Simulation summary

KCuO [I4/mmm], neutral Cu vacancy, 36-atom cell by PBEsol => mean outward NN displacement Δr around the defect 0.277 Å, maximum atomic displacement in the host lattice 0.281 Å
CoNb₄Si [#124] by AM05 => electronic density of states near the Fermi level (within about 0.4 eV) 0.895 states/eV per atom
ordered In₀.₂₅Ga₀.₇₅Te₀.₅Se₀.₂₅S₀.₂₅, isolated sheet by PBE => avg. NN distance rNN 2.534 Å, out-of-plane distance between the outermost atoms 5.440 Å, lattice parameter a 3.992 Å, unit-cell parameter b 6.897 Å, mean bond length at the In site for 4-fold coordination 2.709 Å, mean bond length at the Ga site for 4-fold coordination 2.568 Å
WGe2 [I4/mmm], (001) surface, 4.1 Å film by PBEsol => avg. NN distance rNN 2.651 Å, extent of the slab's atomic coordinates along the surface normal 2.635 Å, min. internuclear distance 2.635 Å